DFT results

Formula  Symmetry  Case  experiment  Theory  Remark  Computed band gap [eV]
LuScZnIn  I4/mmm, no. 139  -1.5% biaxial strain in the (110) plane  -  r2SCAN+SOC  -  0.00
BaMg2Cu  R3m, no. 160  -  -  SCAN  -  0.00
Li3Ru  P63/mmc  -  -  hybrid DFT (HSE06)  -  0.00
La4CdNiO4  Cmmm, no. 65  -  -  PBEsol+DMFT  -  0.00
CsLiCu2Br4  I222, no. 23  -  -  DD-RSH-CAM  doubtful: the differences between the cells may be largely numerical noise or rounding  5.87
Mg4LaCd  P4/mmm  -  -  r2SCAN+rVV10  -  0.00
indium monophosphide  I4/m, no. 87  at 2 GPa  InP (phase not stated): band gap 1.35 eV (p-type layer)  DFT (PBEsol)  -  0.00
Zr6PtPd  Pm-3, no. 200  -  -  DFT (LDA)  -  0.00